- tetragonal intermetallic TiCu$_{2}$Ga [P4/mmm]: WC DOS within ~0.2 eV of E$_{F}$ 0.985 states/eV per atom, average v$_{F}$ 3.178 10⁵ m/s